Calculated properties

[PBE0] KLaTi2O6 (space group Amm2): calculated band gap = 4.1 eV